Simulation summary

Formula & Space group & Case & Theory & Remark & Result \\
\hline
rutile SnO$_{2}$ & - & In$_{Sn}$, charge 0, spin 1/2, about Cs symmetry, nucleus: In with 6 O at 2.09 to 2.29 Å, part of the defect, 2.29 Å from the atom with the most spin & HSE & the isotropic part lacks core polarization & principal ¹¹⁵In hyperfine value (smallest in size) -40.5 MHz; principal ¹¹⁵In hyperfine value (middle in size) -42.1 MHz; principal ¹¹⁵In hyperfine value (largest in size) -46.1 MHz \\
wurtzite GaN & - & Al$_{Ga}$–Be$_{Ga}$, charge -1, atom: Be with 4 N at 1.82 to 1.85 Å, part of the defect & r²SCAN & - & Bader charge of Be (ground state) 1.71 e \\
NH$_{2}$/NH-terminated β-Si$_{3}$N$_{4}$(0001) (6.0 and 6.0 nm⁻², respectively) & - & etch step (*N)2(*NH)Si(NH2) + HF(g) + H2O(g) → (*N)2SiF(NH2)···*NH2 + H2O(g) (HF adding across the Si-N back bond (to *NH), with H2O as the proton's relay), surface area of 1.50 nm² per cell & rev-vdW-DF2//r2SCAN+rVV10 & not checked against measurements; a better way to the gas may need less & desorption energy of the gaseous product 0.66 eV \\
indium-doped wurtzite GaN (16.7% of cation sites) & - & film orientation (0001), biaxial strain -1%, one Ga$_{40}$In$_{8}$N$_{48}$ SQS, switching path: uniform, via layered hexagonal & HSE06 on r2SCAN+rVV10 geometries & not checked against measurements & switching barrier 596.6 meV per formula unit \\
BP (space group F-43m) doped with 6.7×10²⁰ cm⁻³ Se occupying 1.56% of the P sublattice & - & periodically repeated neutral dopants, lattice constants fixed at the undoped r2SCAN values, no SOC & TASK on r2SCAN geometries & not checked against measurements & number of free electrons per dopant 1 \\
α-quartz GeO2 & P3121 & Pt migration by the interstitial mechanism, path: the lowest for long-range travel along one line, charge 0 & GGA-PBEsol & a rival form or path lies close; not checked against measurements & lowest principal value of the saddle's elastic dipole less the ground state's orientation average (positive if it expands the crystal) -3.4 eV; middle principal value of the saddle's elastic dipole less the ground state's orientation average (positive if it expands the crystal) 1.2 eV; highest principal value of the saddle's elastic dipole less the ground state's orientation average (positive if it expands the crystal) 4.5 eV \\
short-circuited Mo(110)/Pca2_1-HfO$_{2}$(001)/Mo(110) heterostructure & - & 8 cation planes thick, bcc Mo strained to fit the film, abrupt single-domain model, polarization counted from cubic fluorite, with 1/2 O removed for each outermost cation at its top interface, polarized toward the top interface & LDA on r2SCAN+rVV10 geometries & not checked against measurements & shift of the top interface's electron barrier from the stoichiometric interface's -1.24 eV \\
gaseous MnCp(CO)(CNMe) & - & name: carbonyl(cyclopentadienyl)(methyl isocyanide)manganese & B2GP-PLYP-D3(BJ)//ωB97X-D3(BJ) & not checked against measurements; a ground state's spin is unsure; spin-contaminated & vertical ionization energy 5.72 eV; adiabatic ionization energy 5.48 eV; vertical electron affinity 0.17 eV; adiabatic electron affinity 0.90 eV \\
metathesis reaction AlH$_{2}$(CH$_{3}$) + BH$_{3}$ → AlH$_{3}$ + BH$_{2}$CH$_{3}$ in the gas phase & - & - & r2SCAN-D4//ωB97X-D3(BJ) & not checked against measurements & reaction enthalpy at 298 K -12.6 kJ/mol \\
hydroxylated (101) face of α-cristobalite SiO$_{2}$ with 4.9 OH nm⁻² present as single silanols & - & band of the antisymmetric Hf-N stretch of N bonded to two C and Hf (mixed with the rock of CH3 bonded to N; symmetric N-C stretch of CH3 bonded to N; one mode per cell) at the reacting site after the step Mg-O-H* + Hf(NMe2)4 → Mg-O-Hf(NMe2)3* + HNMe2 (earlier: MgCp2 binds at O-H and loses Cp as CpH, then H2O replaces the grafted group's Cp with OH, releasing CpH), in-plane cell area of 1.6 nm² & GGA-PBEsol & not checked against measurements; the product may have lower forms; rough, from few k-points & infrared intensity (per cell, summed over both in-plane directions) 49 km/mol \\
amorphous InGaZnO_x (In/Ga/Zn molar ratio 3/1/1) & - & O atom (bonded to 3 In and 1 Zn at 1.91 to 2.46 Å), sample 6, generated by quenching, no defect introduced & r²SCAN & such values missed their lab check; a learned potential made the glass; the sign means little, as η is near 1 & quadrupole coupling C_Q of ¹⁷O -3.10 MHz; field-gradient asymmetry η 1 \\
amorphous InGaZnO_x (In/Ga/Zn molar ratio 1/1/2) & - & Zn atom (bonded to 4 O at 1.89 to 2.09 Å), sample 7, generated by quenching, no defect introduced & HSE06 on r2SCAN geometries & such values missed their lab check; a learned potential made the glass & quadrupole coupling C_Q of ⁶⁷Zn 30.6 MHz \\
near-interface C_O plus H in an a-Al$_{2}$O$_{3}$/a-InGaZn$_{4}$O$_{7}$ stack & - & 1.9 Å into the a-InGaZn$_{4}$O$_{7}$ from interface 1 & HSE & one site in one model; one charge is only metastable; the glass itself may hold the carrier; the passivant doesn't stay bonded at the defect; includes a wider rearrangement of the stack; an unsure charge correction; this method missed its lab check & transition level above valence band of amorphous InGaZn4O7 (+7/+5) 3.08 eV \\
a-InGaZnO$_{4}$ (cooling rate 3 K/ps) & - & random atom, without defects & LAK ΔSCF on r2SCAN geometries & not checked against measurements; a learned potential made the glass & core-level O 1s binding-energy shift (relative to its element's mean in the defect-free film, mean over the 5 sites where it's bonded to 2 In, 1 Ga and 1 Zn) -0.12 eV; core-level O 1s binding-energy shift (relative to its element's mean in the defect-free film, mean over the 3 sites where it's bonded to 2 In and 2 Zn) -0.43 eV; core-level O 1s binding-energy shift (relative to its element's mean in the defect-free film, mean over the 3 sites where it's bonded to 3 In and 1 Zn) -0.21 eV \\
bare GaAs(110) surface & - & O atom (bonded to C and Al, and to Ga of the surface) of intact adsorbed AlMe2(OiPr), θ = 0.74 nm⁻² & r2SCAN ΔSCF on r2SCAN+rVV10 geometries & its lab check passed, but had no case like this & core-level O 1s binding energy (from the vacuum level of the adsorbate-free surface, calibrated to one measured line) 536.60 eV \\
the reaction NH3* → NH2* + H* on Mo(321) precovered with 6.3 I per nm² & - & 1.11 nm² cell & r2SCAN+rVV10//rev-vdW-DF2 & not checked against measurements & reaction energy (each species adsorbed separately) -0.81 eV \\
(111) face of TiN with NH filling all positions of the missing next nitrogen layer & - & surface Ti atom (bonded to 3 N, and to 2 F of the adsorbate; 0.9 Å above the adsorbate-free surface's top heavy atom) beside reacted SF6 (split into F4S (with no bond to the surface) and 2 × F (on Ti)), θ = 1.08 nm⁻² & PBEsol ΔSCF on r2SCAN+rVV10 geometries & its lab check passed, but had no case like this; an idealized termination; its calibration, in a metal, may not carry over; other products may be lower & core-level Ti 2p3/2 binding energy (from the Fermi level, calibrated to one measured line) 455.98 eV \\
gaseous Fe3(CO)9Te2 & - & of the crystal in space group P$\bar{1}$, Z = 2 (primitive cell) & r2SCAN on an unrelaxed geometry taken from a crystal & - & energy of the S = 7 state relative to the S = 0 state 1610 kJ/mol \\
O-exchanged, initially bare NbN(100) (1.3 N nm⁻² replaced) & - & reaction N(surface) + H2O(g) + 1/2 H2(g) → O(surface) + NH3(g), surface area of 0.78 nm² per cell & RPBE//r2SCAN+rVV10 & not checked against measurements; a rebuilt layer, which a real surface needn't reach & mean reaction energy (from zero up to this coverage) -0.57 eV \\
gas-phase dissociative ionization e⁻ + SbCl2(OtBu) → SbCl2 + OtBu⁺ (rearranged) + 2 e⁻ & - & - & B2GP-PLYP-D3(BJ)//ωB97X-D3(BJ) & not checked against measurements & thermochemical threshold energy at 0 K 9.03 eV \\
ZrO$_{2}$, polar orthorhombic Pca21 structure, O sublattice 3.12% vacant with no charge compensation & - & (111) film, biaxial strain of -2%, Zr$_{32}$O$_{62}$ cell, homogeneous reversal via Pbcm in which oxygen passes through the cation planes & r2SCAN+rVV10 & - & volume per cation site (at the transition state) 32.27 Å³; calculated band gap (at the transition state) 1.9 eV \\
amorphous Ga-Zn oxide (Ga:Zn = 2:1) & - & O atom (bonded to 2 Ga and 1 Zn; 3.97 Å from the defect) at an O vacancy with one H 2.5 Å away (charge -1; as H on metal; the missing O was bonded to 2 Ga and 2 Zn; the metals nearest to the vacant site are Zn at 1.6 Å, Ga at 2.1 Å, Ga at 2.2 Å, Zn at 2.4 Å and Ga at 3.6 Å) & r²SCAN & such values missed their lab check; a learned potential made the glass; metals trap two of the electrons & quadrupole coupling C_Q of ¹⁷O -4.43 MHz; field-gradient asymmetry η 0.82 \\
an Al vacancy near the interface of SiO2 on the polar faces of Al0.25Ga0.75N & - & 5.8 Å into the Al0.25Ga0.75N from interface 1, the metal face, (0001), of Al0.25Ga0.75N against SiO2, at a site bonded to 4 N & HSE & one site in one model; not converged with the cell's size; an unsure charge correction; this method missed its lab check & transition level above valence band of Al0.25Ga0.75N (-2/-3) 2.29 eV; transition level below conduction band of Al0.25Ga0.75N (-2/-3) 1.43 eV; transition level above valence band of amorphous SiO2 (-2/-3) 3.18 eV; transition level below conduction band of amorphous SiO2 (-2/-3) 4.29 eV \\
bare AlN(10$\bar{1}$0) surface & - & band of the C-H stretch of CH3 bonded to N (the 6th highest in wavenumber of 6 such; one mode per cell) at the reacting site after the step Hf(NMe2)4 → Hf(NMe2)3* + NMe2*, in-plane cell area of 0.9 nm² & GGA-PBEsol & not checked against measurements; the product may have lower forms & infrared intensity (per cell, field normal to the surface) 34 km/mol \\
SnSSe monolayer on a GaSe monolayer in AbbA CbA stacking, with SnSSe ordered Se-Sn-S from the bottom & - & stacking notation starts at the bottom, capitals mark anions, common in-plane lattice imposed on the layers & HSE06-D3(BJ) on r2SCAN+rVV10 geometries & not checked against measurements; sensitive to the layer spacing, which this method didn't relax & energy relative to AbbA BaC stacking -3.16 meV per unit cell \\
SiHCl$_{2}$(ads) on Si-terminated t-MoSi$_{2}$(112) (Br precoverage = 6.5 nm⁻²) & - & in-plane cell area 1.24 nm² & optB88-vdW//rev-vdW-DF2 & the same calculation in rev-vdW-DF2 missed its lab check on clean surfaces; the surface itself rearranges; the layer rearranges into a higher form than its reference, and a lower one may exist; an adsorbed state may be short-lived; the layer has a lower arrangement that the search missed & change in adsorption energy from the clean surface (positive if weaker) 1.06 eV \\
TiSi$_{2}$ & #70 & Al randomly substituted for Si, c = 2.9/100 per lattice site, or 4% relative to Si sites only & r2SCAN on PBEsol geometries & - & rough share of the projected density of states at the Fermi level (on Ti) 83 %; rough share of the projected density of states at the Fermi level (on Si) 16 %; rough share of the projected density of states at the Fermi level (on Al) 1 % \\
amorphous In-Ga-Zn oxide (In:Ga:Zn = 2:3:1) & - & In atom (bonded to 6 O; 3.89 Å from the defect) at an O vacancy holding one H (charge +1; as H on metal; the missing O was bonded to 1 In, 1 Ga and 2 Zn; nearest metals Zn at 1.9 Å, Zn at 2.0 Å, Ga at 2.1 Å, In at 2.4 Å and In at 3.3 Å) & r²SCAN & not checked against measurements; a learned potential made the glass; without the cell's charged background, about 0.2 eV higher per unit of positive charge; with the core hole its sign may differ & initial-state In 1s binding-energy shift (relative to its element's mean in the defect-free film) 0.09 eV; initial-state In 1s binding-energy shift (relative to the same atom without the defect) 0.15 eV \\
cleavage of SiF$_{3}$-SiH$_{2}$BH$_{3}$⁻ at its Si-Si bond by OH⁻ in water, as a cluster model for boron-doped silicon & - & associative attack at 1 molar etchant, with 3 more water molecules included explicitly & DLPNO-CCSD(T)/CBS//B3LYP-D4 plus ωB97M-V/SMD solvation & this method missed its lab check; the change with temperature is unreliable; continuum solvation is poor at so high a charge & log10 of the Eyring rate per bond in s⁻¹ (80 °C, 1 mol/L of etchant) -5.3 \\
polar orthorhombic (Pca21) Hf0.5Zr0.5O2 with Ga on 6.25% of the cation sites and P on 6.25% of the cation sites & - & stress-free, one quasi-random Hf14Zr14Ga2P2O64 cell, single domain, axis 1 the long one and 3 along the polarization as counted from fluorite & DFT-LDA & not checked against measurements & piezoelectric constant d31 -1.2 pm/V; piezoelectric constant d32 -2.6 pm/V; piezoelectric constant d15 0.0 pm/V; piezoelectric constant d24 10.7 pm/V \\
Si$_{30}$B$_{8}$O$_{72}$ glass (a borosilicate with cation ratio B:Si = 4:15) & - & one HF molecule & transition-state theory on PBE0-D3(BJ) on r2SCAN+rVV10 geometries & not checked against measurements; the glass is a bond-switching model; may hold only below about 10^3 Pa; uncertain by an order of magnitude or more; a real film may be far more permeable; in some cells one of the path's saddles is unconfirmed, so the barrier may be too low & log10 of the permeability in mol/(m s Pa) (dilute gas, 25 °C, median over 5 cells) -18.2 \\
bare RuO$_{2}$(110) surface & - & reaction Si2Cl6 → SiCl3* + SiCl3* (dissociative adsorption; SiCl3 = trichlorosilyl), A = 1.18 nm² per surface cell & r2SCAN+rVV10 & not checked against measurements; r2SCAN+rVV10's magnetism here may be an artefact & adsorption energy before reaction (negative if bound) -1.27 eV; reaction energy (from the separated reactants to the product) -2.89 eV; reaction energy (from the separated reactants to the product, at the best site found) -5.98 eV \\